According to r2SCAN meta-GGA, W on Ga's site in zinc-blende GaP [F-43m] has a net atomic charge of W from Bader analysis, defect charge state +1 of 1.16 e, a net atomic charge of W from Bader analysis, defect charge state 0 of 1.02 e and a net atomic charge of W from Bader analysis, defect charge state -1 of 0.89 e.
At the transition-state theory on optB88-vdW//r2SCAN+rVV10 level, the reaction Hf(NMe2)4 → Hf(NMe2)3* + NMe2* (Hf(NMe2)4 = tetrakis(dimethylamido)hafnium) at a full inhibitor layer of acetic acid (bound by AcOH → C2H3O2* + ½ H2; 6.8 per nm²) on clean (0001) facet of Co (1.47 nm² periodic slab, gas held at 10 Pa) (remark: not checked against measurements; a structure isn't fully relaxed; from a constrained structure, not a true saddle; the final products' energy is unknown; the inhibitors move aside, over an unknown barrier; with estimated vibrations) shows a base-10 logarithm of the per-site net rate in s⁻¹ at 150 °C, assuming no competing reactions of -37.7, a base-10 logarithm of the per-site net rate in s⁻¹ at 250 °C, assuming no competing reactions of -31.6 and a base-10 logarithm of the per-site net rate in s⁻¹ at 350 °C, assuming no competing reactions of -27.3.
According to rev-vdW-DF2, gaseous AlC6H16NO in the saturated vapor over solid Al2(dmae)2(Me)4 (molecular crystal, space group Pccn, 4 formula units per primitive cell, hypothetical packing copied from the In analogue) (remark: this method missed its lab check on differences between like compounds; melting and decomposition are ignored; this method overstates metal-organics' vapor pressures, on average over tenfold; this functional's sublimation energies depend on the pseudopotentials) has a mole fraction in the saturated vapor at a total pressure of 1 Torr of 0.010.
At the HSE06 hybrid DFT level, a Cu interstitial in ferroelectric lithium niobate [R3c] (remark: a lower state may be missing; less sure for a partly filled d or f shell; a charge may not be stable; an unsure finite-size correction; the carriers may be the host's own; the host's gap is unsure; the guest may have taken a host atom's site; this method missed its lab check) shows a (+5/+4) transition level above the valence band of 0.16 eV and a (+5/+4) transition level below the conduction band of 5.07 eV.
According to rev-vdW-DF2//PBE0-D3(BJ), the gas-phase reaction Al(N(CH3)2)2I → Al(N(CH3)2)2 + I (remark: not checked against measurements) has a reaction enthalpy at 298 K of 336.8 kJ mol⁻¹.
According to scalar-relativistic Hartree-Fock, a single gas-phase pair of neutral N and Xe atoms (head-on impact, CM-frame energies, lowest electronic state obtained) (remark: not checked against measurements) has a distance of closest approach r0 at E = 1 eV of 2.515 Å, a distance of closest approach r0 at E = 3 eV of 2.107 Å, a distance of closest approach r0 at E = 10 eV of 1.507 Å, a distance of closest approach r0 at E = 30 eV of 1.219 Å, a distance of closest approach r0 at E = 100 eV of 0.944 Å and a distance of closest approach r0 at E = 300 eV of 0.687 Å.
According to optB88-vdW//rev-vdW-DF2, adsorbed Zn(C2H5)(acac) on the copper (111) surface (acac: acetylacetonate) (remark: the same calculation in rev-vdW-DF2 missed its lab check on binding energies) has an adsorption Gibbs free energy ΔG_ads(T, p) at T = 200 °C and p = 10 Pa, harmonic approximation of 0.00 eV, an adsorption Gibbs free energy ΔG_ads(T, p) at T = 300 °C and p = 10 Pa, harmonic approximation of 0.28 eV and an adsorption Gibbs free energy ΔG_ads(T, p) at T = 400 °C and p = 10 Pa, harmonic approximation of 0.56 eV.
At the r2SCAN molecular dynamics level, a recoiling O atom in SiO2 (α-quartz structure, bonded to 2 Si, 180-atom cell at 0 K, kicked along [-0.37 -0.63 1 -0.83], 23° from pointing at a bonded neighbour, on a line that passes 0.6 Å from the Si atom 1.5 Å ahead, one trajectory after a recoil of 35.7 eV) shows a displacement of the primary knock-on atom from its lattice site at 2.71 fs of 0.53 Å, a displacement of the primary knock-on atom from its lattice site at 3.84 fs of 0.70 Å, a displacement of the primary knock-on atom from its lattice site at 5.88 fs of 0.87 Å, a displacement of the primary knock-on atom from its lattice site at 8.65 fs of 1.02 Å, a displacement of the primary knock-on atom from its lattice site at 12.55 fs of 1.28 Å and a displacement of the primary knock-on atom from its lattice site at 19 fs of 1.72 Å.
At the transition-state theory on r2SCAN+rVV10 level, the reaction Ru(EtCp)2 → C14H17Ru* + H* (by C-H scission; Ru(EtCp)2 = bis(ethylcyclopentadienyl)ruthenium) at a full inhibitor layer of aniline (bound by aniline → C6H6N* + ½ H2; 1.9 per nm²), less one molecule per cell, on clean (0001) facet of Ru (1.57 nm² periodic slab, gas held at 10 Pa) (remark: not checked against measurements; with estimated vibrations) shows an Arrhenius activation energy of the reaction from the adsorbed state at 250 °C of 0.36 eV, a log10 A (s⁻¹), reaction from the adsorbed state, 250 °C of 13.1, a log10 of the forward rate constant from the adsorbed state (s⁻¹) at 250 °C of 9.6, a log kb (base 10, backward reaction, s⁻¹) at 250 °C of 6.2 and a lg of the reactive collision probability at the surface at 250 °C of 0.0.
According to scalar-relativistic MP2, a single gas-phase pair of neutral Ca and W atoms (head-on impact, CM-frame energies, lowest electronic state obtained) (remark: not checked against measurements; lacks spin-orbit coupling, which matters here; less sure, as one determinant describes the pair poorly) has a distance of closest approach r0 at E = 1 eV of 2.199 Å and a distance of closest approach r0 at E = 3 eV of 1.877 Å.
According to r2SCAN+rVV10, a gain peak (mostly the antisymmetric deformation of CH3 bonded to Si) in the infrared difference spectrum (after less before, reacting groups only, field normal to the surface, 20 cm-1 line width) of the step Si-H* + SiMe3(NMe2) → Si-SiMe3* + HNMe2 on Si(110) with 100% of its topmost atoms present as Si–H (one H each) (cell area 1.3 nm²) (remark: the product may have lower forms) has a harmonic frequency of 1452 cm-1.
At the r2SCAN + T-matrix and Boltzmann transport level, O substituting for N in wurtzite indium nitride [P6_3mc] (q = +1, w/o free-carrier scattering, directional avg.) (remark: this method missed its lab check on dopants that give free carriers; the defect's scattering is probably a little low) shows a lattice heat conductivity for 1 × 10¹⁷ defects per cubic centimetre at 300 K of 118 W m-1 K-1, a kL (300 K, defect conc. 1e18 cm⁻³) of 117 W m-1 K-1, a κL at 300 K with 1 × 10¹⁹ defects/cm³ of 115 W m-1 K-1, a κ_latt(300 K) at a defect concentration of 1×10²⁰ cm⁻³ of 97.7 W m-1 K-1 and a phonon thermal conductivity at 300 K and a defect density of 1 × 10²¹ cm⁻³ of 53.5 W m-1 K-1.
According to r2SCAN+rVV10 on rescaled rev-vdW-DF2 geometries, N diffusion in θ-CuAl2 toward the Al-terminated (001) surface (N_sub → N_ads between lowest-energy sites, starting depth ≤ 2.15 Å, weakest-bound of 7 adatoms per cell (9.6 nm⁻²), the rest coadsorbed) (remark: not checked against measurements; the layer reconstructs the surface, and other reconstructions may be lower; a whole plane shifted sideways, so it may depend on the slab's size; metastable, as a structure with another adatom moved lies lower; a lower route may have been missed) has an overall barrier height excluding zero-point energy of 1.10 eV.
At the CCSD(T)//PBE0-D3(BJ) level, the gas-phase reaction GeMe3(Me-amd) → GeMe2(Me-amd) + Me (Me-amd: N,N'-dimethylacetamidinato) shows a bond dissociation enthalpy (BDE) at 298 K of 337.3 kJ mol⁻¹.
At the DFT (PBEsol) level, Pca2₁ ZrO2 with Sc on 12.5% and Nb on 12.5% of the cation sites (cell and ions relaxed to zero stress, single Zr24Sc4Nb4O64 SQS cell, single-domain state, 1 along the long axis, 3 along P measured from the fluorite phase) (remark: not checked against measurements) shows a C11 of 335 GPa, a C22 of 361 GPa, a C33 of 353 GPa, a C23 of 118 GPa, a C13 of 96 GPa and a C12 of 128 GPa.
According to HSE06+rVV10 on r2SCAN+rVV10 geometries, single Zn atom on freestanding monolayer h-BN with one B vacancy (remark: the same calculation in r2SCAN+rVV10 missed its lab check) has an E_ads at the most favorable site, referenced to the isolated atom, positive for binding of 4.79 eV, an ETS (through-sheet penetration, free atom = 0) of -4.14 eV, a ΔE_min (ref. adatom on pristine sheet) of -4.65 eV and a transition-state energy of through-layer migration, adatom on the pristine layer as reference of -4.00 eV.